When Li₂MnBr₆ (P3̄1m, #162) is calculated with r2SCAN+U+rVV10, the electron mass (in the ab plane) is 3.7 m_e and the electron mass (along c) is 1.7 m_e.
We ran r²SCAN on KDySiS₄ (P2₁, #4) and found that its electron mass (along b) is 0.88 m_e, its electron mass (at 4° from a) is 1.1 m_e and its electron mass (at 4° from the normal to the ab plane) is 7.5 m_e.
We ran r²SCAN on K6Ti2O7 (P21/c) and found that its electron mass (at 24° from the normal to the bc plane) is 0.58 m_e, its electron mass (along b) is 0.59 m_e and its electron mass (at 4° from [10−1]) is 0.66 m_e.
We ran r²SCAN on Cs3GaGe2O7 (C2/c) and found that its electron mass (at 12° from c) is 0.41 m_e, its electron mass (along b) is 0.45 m_e and its electron mass (at 12° from the normal to the bc plane) is 0.47 m_e.
We ran r²SCAN on AgIn(BF₄)₂ (P3̄, #147) and found that its electron mass (in the ab plane) is 0.93 m_e and its electron mass (along c) is 0.58 m_e.
We ran r²SCAN on Ra₂AgF₈ (Immm, #71) and found that its electron mass (along b) is 37 m_e.
When C₁₅H₁₅NO₃S (P1̄, #2) is calculated with r2SCAN+rVV10, the electron mass (at 19° from a) is 3.0 m_e, the electron mass (at 10° from [1−10]) is 10 m_e and the electron mass (at 6° from the normal to the ab plane) is 33 m_e.
When RbIrSe₂ (P3̄m1, #164) is calculated with r2SCAN+rVV10, the electron mass (in the ab plane) is 0.33 m_e and the electron mass (along c) is 0.61 m_e.
When CaPtTeO₆ (P312, #149) is calculated with r²SCAN, the electron mass (in the ab plane) is 2.5 m_e and the electron mass (along c) is 4.5 m_e.
When TmVO4 (I41/a) is calculated with r²SCAN, the electron mass (in the ab plane) is 2.1 m_e and the electron mass (along c) is 8.0 m_e.
We ran r²SCAN on Mg₄ZnO₅ (C2/m, #12) and found that its electron mass (along b) is 0.36 m_e, its electron mass (at 7° from the normal to the ab plane) is 0.36 m_e and its electron mass (at 7° from a) is 0.36 m_e.
We ran r2SCAN+U on Cs₂LiWF₆ (Pmmn, #59) and found that its electron mass (along c) is 0.48 m_e, its electron mass (along a) is 0.51 m_e and its electron mass (along b) is 0.52 m_e.
When Ni(NO₃)₂·4H₂O (P1̄, #2) is calculated with r2SCAN+U+rVV10, the electron mass (at 7° from [110]) is 2.8 m_e, the electron mass (at 26° from [1−10]) is 9.0 m_e and the electron mass (at 6° from the normal to the ab plane) is 13 m_e.
When Li₃Ba₂USe₆ (C2/m, #12) is calculated with r2SCAN+rVV10, the electron mass (at 2° from a) is 5.8 m_e, the electron mass (along b) is 9.5 m_e and the electron mass (at 2° from the normal to the ab plane) is 46 m_e.
When GaMo4S8 (R3m) is calculated with r²SCAN, the electron mass (in the ab plane) is 12 m_e and the electron mass (along c) is 7.3 m_e.
When Tl2Cu2Hf3Se8 (C2/m) is calculated with r2SCAN+rVV10, the electron mass (along b) is 0.25 m_e, the electron mass (at 6° from the normal to the ab plane) is 1.9 m_e and the electron mass (at 6° from a) is 3.6 m_e.